Computed values

Co2Cu5 in C2/m, (100) surface, 12.3 Å film | DFT (r2SCAN) | DOS within ~0.2 eV of EF: 0.512 states/eV per atom | spin polarization around the Fermi energy: -44.95 % | maximum local spin moment: 2.003 μB